First-principles data

LAK on r²SCAN geometries gives a Ga atom (bonded to 4 O; 2.85 Å from the defect) at an O vacancy (charge 0; the missing O was bonded to 3 Ga; nearest metals Ga at 1.5 Å, Ga at 1.7 Å, Ga at 2.0 Å, Ga at 2.8 Å and Ga at 3.1 Å) in amorphous Ga2O3 (a-Ga2O3) (remark: such values missed their lab check; a learned potential made the glass) a ⁷¹Ga quadrupole coupling constant (C_Q) of 24.2 MHz.

LAK on r²SCAN geometries predicts that a Ga atom (bonded to 4 O; 2.66 Å from the defect) at interstitial H (charge -1; as a hydroxyl; nearest metals Zn at 2.4 Å, Ga at 2.7 Å, In at 2.8 Å, In at 2.9 Å and Zn at 3.3 Å) in amorphous InGaZnO4 (a-InGaZnO4) (remark: such values missed their lab check; a learned potential made the glass; metals trap two of the electrons, and in HSE06 such forms are almost never as stable as charge +1; includes a lasting rearrangement of the glass) has a ⁷¹Ga quadrupole coupling constant (C_Q) of 22.1 MHz.

HSE06 on r²SCAN geometries predicts that a Ga atom (bonded to 4 O; 3.79 Å from the defect) at an O vacancy (charge +2; the missing O was bonded to 3 In and 1 Ga; nearest metals In at 2.2 Å, Ga at 2.3 Å, In at 2.5 Å, In at 2.6 Å and Ga at 3.8 Å) in amorphous indium gallium oxide with an atomic In:Ga ratio of 1:1 (remark: such values missed their lab check; a learned potential made the glass) has a ⁷¹Ga quadrupole coupling constant (C_Q) of -25.0 MHz.